Computed values

Task: estimate the RPBE//rev-vdW-DF2 result for the loss of one O atom from adsorbed CH₃C(N)CHO to the Cu(111) surface, leaving CH₃C(CH)N* and O*.
Answer: activation barrier from the adsorbed reactant 2.30 eV

Q: What does r2SCAN give for an O atom (bonded to 2 In and 1 Ga; 2.78 Å from the defect) at an O vacancy holding one H (charge +1; as H on metal; the missing O was bonded to 2 In, 1 Ga and 1 Zn; nearest metals In at 2.1 Å, In at 2.3 Å, Ga at 2.3 Å, Zn at 3.0 Å and Zn at 3.4 Å) in amorphous indium gallium zinc oxide with an atomic ratio of In:Ga:Zn = 2:1:3 (remark: such values missed their lab check; a learned potential made the glass)?
A: The quadrupole coupling C_Q of ¹⁷O is 4.70 MHz and the field-gradient asymmetry η is 0.24.

Task: estimate the ωB97M-V//ωB97X-D3(BJ) result for the Co(CO)₃⁻ + CO⁺ ion-pair channel of gas-phase Co(CO)₄ under electron impact (remark: not checked against measurements; far from the other functionals; the double hybrid and the other functionals disagree).
Answer: thermochemical threshold energy at 0 K 14.01 eV

Q: What does harmonic transition-state theory on r²SCAN+rVV10//rev-vdW-DF2 give for CH₃CHCH* ⟶ CH₃CCH* + H* at the Ni-terminated (100) facet of δ-phase Ni₂Si (lattice constants b < a < c) (remark: the same calculation in rev-vdW-DF2 missed its lab check on barriers)?
A: The log10 of the forward rate constant in s⁻¹ (200 °C) is 3.5, the log10 of the forward rate constant in s⁻¹ (300 °C) is 5.2, the log10 of the forward rate constant in s⁻¹ (400 °C) is 6.4 and the log10 of the backward rate constant in s⁻¹ (300 °C, per site at unit coverages) is 6.8.

Q: What does HSE06 give for a germanium–carbon defect pair (GeSi–CN) in β-Si₃N₄ (charge 0, spin 1/2, on the N site with 3 Si at a mean 1.73 Å, about Cs symmetry, nucleus: Ge with 3 N at 1.82 Å and 1 C at 1.86 Å, part of the defect, 1.86 Å from the atom with the most spin)?
A: The quadrupole coupling eQVzz/h of ⁷³Ge is 40.0 MHz, the field-gradient asymmetry η is 0.29, the net spin on the atom (in its Voronoi cell) is 0.008 electrons, the net s spin on the atom (in its PAW sphere) is -0.006 electrons, the net p spin on the atom (in its PAW sphere) is -0.008 electrons and the net d spin on the atom (in its PAW sphere) is 0.011 electrons.

Task: estimate the r²SCAN + harmonic transition-state theory result for a Si dangling bond (backed by three Si, a centre of the Pb family) near the interface of SiO₂ on Si₀.₇₅Ge₀.₂₅(110) pseudomorphic to Si (0.9 Å into the Si0.75Ge0.25 from interface 1, total charge +1, reaction: Si-H + H on an anion → bare Si + H2) (remark: one path at one site in one model; only H's modes are counted; no tunnelling; the same calculation in HSE06 missed its lab check).
Answer: kinetic isotope effect on the forward rate, hydrogen over deuterium (at 125 °C) 4.6, kinetic isotope effect on the forward rate, hydrogen over deuterium (at 400 °C) 2.7, kinetic isotope effect on the reverse rate, hydrogen over deuterium (at 125 °C) 2.1 and kinetic isotope effect on the reverse rate, hydrogen over deuterium (at 400 °C) 2.0

Task: estimate the ωB97X-D3(BJ) result for gaseous Cu(OH)(Me-amd)⁺ (triplet, cation of: (N,N'-dimethylacetamidinato)(hydroxo)copper) (remark: a ground state's spin is unsure).
Answer: Cu-O distance 1.742 Å, Cu-N distance (center to ligand) 2.015 Å, N-Cu-N angle 64 degrees, smallest N-Cu-O angle 147 degrees and largest N-Cu-O angle 148 degrees

Q: What does PBEsol give for CaHfO₃ perovskite ((001) layer biaxially strained by +1%, P21/m space group, pseudocubic a axis no longer than b) (remark: the same calculation in r2SCAN+rVV10 missed its lab check; r2SCAN+rVV10 missed a lab check of how strain shifts anatase's soft mode)?
A: The soft-mode frequency along a is 108 cm-1, the soft-mode frequency along b is 79 cm-1, the soft-mode frequency along c is 176 cm-1, the soft-mode share of the ionic permittivity along a is 0.12, the soft-mode share of the ionic permittivity along b is 0.35 and the soft-mode share of the ionic permittivity along c is 0.17.

Q: What does r2SCAN give for an In atom (bonded to 5 O at 1.99 to 2.28 Å) in a-In-Zn-O (cation ratio In:Zn = 5:1) (sample 1, generated by quenching, no defect introduced) (remark: such values missed their lab check, which had only other elements; a learned potential made the glass; the sign means little, as η is near 1)?
A: The quadrupole coupling C_Q of ¹¹⁵In is 290 MHz and the field-gradient asymmetry η is 0.93.

Task: estimate the ωB97M-V//ωB97X-D3(BJ) result for the gas-phase dissociation AlMe(NHtBu) → Al(NHtBu) + CH3 (remark: not checked against measurements).
Answer: bond dissociation energy at 0 K 1.55 eV

Task: estimate the r2SCAN result for rhodium replacing gallium (RhGa) in alpha-GaN (N↑ − N↓ equivalent to 2 μB at q = 0 and 3 μB at q = -1) (remark: such values missed their lab check).
Answer: emission width at 0 K (hole capture at charge -1) 0.39 eV

Q: What does HSE06-D3(BJ)//r²SCAN+rVV10 give for the etch step (*CH2)(*O)2SiF + CH3F(g) → (*O)2SiF2 + *CH2(CH3) (CH3F breaking the Si-C back bond; CH2 in place of one of the site's O neighbours) on α-cristobalite SiO2(101) with 4.9 single silanols per nm² (1.63 nm² cell) (remark: not checked against measurements; the product probably lies well above its usual form)?
A: The reaction energy (from the separated reactants to the product) is -0.91 eV.